formula	symmetry	method	calculated band gap E_g [eV]
Au3Ag4Pt	C2/m, No. 12	r²SCAN	0.00